Task: estimate the SevenNet-0 (machine-learned potential) result for Pr₂O₃ (P3̄m1, no. 164) (-1.5% axial strain in the [11̄00] direction).
Answer: E(ε) − E(0) 0.832 meV per atom and uniaxial stress (+ tensile, − compressive) -1.175 GPa

Task: estimate the MACE-MPA-0+D3(BJ) (machine-learned potential) result for ordered Mg₀.₅Zn₀.₅O (P3m1, no. 156) ((0001) biaxial strain, ε∥ = +3.6%, ε⊥ = 0).
Answer: E(ε) − E(0) 27.84 meV per atom and ⟨σ∥⟩ (tension positive) 9.329 GPa

Task: estimate the PET-OMat-S (machine-learned potential) result for LiFePO₄ (R3̄, no. 148) ((0001) biaxial strain, ε∥ = +4.5%, ε⊥ = 0) (remark: not the ground state).
Answer: E(ε) − E(0) 28.39 meV per atom and ⟨σ∥⟩ (tension positive) 7.718 GPa

Q: What does PBEsol give for AgCuAl (C2/m, no. 12) (under biaxial strain of -1.5% in the (001) plane) (remark: doubtful)?
A: The E(ε) − E(0) is 2.295 meV per atom.

Task: estimate the PBE result for Ag2Cu3NiSn2 (Pm) (+3% biaxial strain in the (100) plane) (remark: doubtful).
Answer: E(ε) − E(0) 8.105 meV per atom

Task: estimate the PBE result for ScGeSbTe4 (I-4m2) (-1.5% biaxial strain in the (001) plane) (remark: doubtful).
Answer: E(ε) − E(0) 6.157 meV per atom

Q: What does PBE give for RuAu4 (R-3m) (+1.5% biaxial strain in the (0001) plane) (remark: doubtful)?
A: The E(ε) − E(0) is 4.981 meV per atom.

Q: What does GFN1-xTB (tight binding) give for ordered Ga₀.₅In₀.₅N (R3̄m, no. 166) (under biaxial strain of -3.6% in the (0001) plane)?
A: The E(ε) − E(0) is 22.57 meV per atom and the ⟨σ∥⟩ (tension positive) is -8.464 GPa.

Q: What does r²SCAN give for Cu2CN2 (I4/mmm) (-0.75% biaxial strain in the (100) plane)?
A: The E(ε) − E(0) is 0.736 meV per atom and the ⟨σ∥⟩ (tension positive) is -1.218 GPa.

Q: What does PBEsol give for Sr₂ZrSnO₆ (I4/m, no. 87) (under biaxial strain of +2.25% in the (001) plane)?
A: The E(ε) − E(0) is 11.23 meV per atom and the ⟨σ∥⟩ (tension positive) is 5.990 GPa.

Task: estimate the PBEsol result for a sheet of Sb₂S₃ (uniaxial strain of +4.8% parallel to the shortest primitive vector).
Answer: E(ε) − E(0) 12.76 meV per atom and σ2D (uniaxial, tensile positive) 3.264 N/m

Q: What does SevenNet-l3i5+D3(BJ) (machine-learned potential) give for In₂NP (Pmc2₁, no. 26) (+2% [100] uniaxial strain, lateral dimensions fixed)?
A: The E(ε) − E(0) is 2.649 meV per atom and the uniaxial stress (+ tensile, − compressive) is 2.106 GPa.

Q: What does PET-OMAD-S (machine-learned potential) give for VMo₂TaC₄ (R3m, no. 160) (under biaxial strain of -3% in the (101̄0) plane)?
A: The E(ε) − E(0) is 30.74 meV per atom and the ⟨σ∥⟩ (tension positive) is -16.78 GPa.

Q: What does PBE give for LaYAl₂O₆ (I4̄2m, no. 121) (+0.8% axial strain in the [100] direction)?
A: The E(ε) − E(0) is 0.529 meV per atom and the uniaxial stress (+ tensile, − compressive) is 2.187 GPa.

Task: estimate the GFN1-xTB (tight binding) result for ordered Si₀.₅Sn₀.₅ (Pmma, no. 51) (-3% axial strain in the [010] direction).
Answer: E(ε) − E(0) 4.779 meV per atom and uniaxial stress (+ tensile, − compressive) -1.871 GPa

Task: estimate the MACE-MPA-0 (machine-learned potential) result for YBiCr₂O₆ (R3, no. 146) (under biaxial strain of +1.2% in the (0001) plane).
Answer: E(ε) − E(0) 3.087 meV per atom and ⟨σ∥⟩ (tension positive) 3.194 GPa

Q: What does PET-MAD-S 1.6+D3(BJ) (machine-learned potential) give for ScInN2 (C2/m) (+3% biaxial strain in the (001) plane)?
A: The E(ε) − E(0) is 22.25 meV per atom and the ⟨σ∥⟩ (tension positive) is 9.383 GPa.

Q: What does r²SCAN give for α-Fe₂O₃ (R3̄c, no. 167) (under biaxial strain of +3% in the (0001) plane)?
A: The E(ε) − E(0) is 20.66 meV per atom and the ⟨σ∥⟩ (tension positive) is 11.04 GPa.

Q: What does vdW-DF2 give for In₇AlP₃Sb₅ (P3m1, no. 156) (under biaxial strain of +2.4% in the (0001) plane)?
A: The E(ε) − E(0) is 8.725 meV per atom and the ⟨σ∥⟩ (tension positive) is 1.560 GPa.

Task: estimate the rigid-ion Morse (force field) result for ZnSnO₃ (R32, no. 155) (under biaxial strain of +1.2% in the (0001) plane).
Answer: E(ε) − E(0) 3.080 meV per atom and ⟨σ∥⟩ (tension positive) 3.620 GPa

Task: estimate the PBEsol result for TiRuIrAl (P4mm, no. 99) (under biaxial strain of +3.6% in the (110) plane).
Answer: E(ε) − E(0) 45.09 meV per atom and ⟨σ∥⟩ (tension positive) 13.69 GPa

Task: estimate the PET-OMat-S (machine-learned potential) result for famatinite-type Cu₃AsSe₄ ((001) biaxial strain, ε∥ = +2%, ε⊥ = 0).
Answer: E(ε) − E(0) 7.403 meV per atom and ⟨σ∥⟩ (tension positive) 2.554 GPa

Q: What does PBEsol give for BaSrTiZrO₆ (F4̄3m, no. 216) (under biaxial strain of -1.6% in the (001) plane)?
A: The E(ε) − E(0) is 8.426 meV per atom and the ⟨σ∥⟩ (tension positive) is -6.478 GPa.

Q: What does r²SCAN give for CuPt-ordered InP₀.₅As₀.₅ (under biaxial strain of -1.5% in the (101̄0) plane)?
A: The E(ε) − E(0) is 4.658 meV per atom and the ⟨σ∥⟩ (tension positive) is -1.854 GPa.